Simulation summary

Formula	Symmetry	Method	Remark	Magnetic moment per atom [Bohr magnetons per atom]
vanadyl selenite (VO(SeO3))	P21/c, monoclinic	r2SCAN+U	the magnetic order is undecided	0.17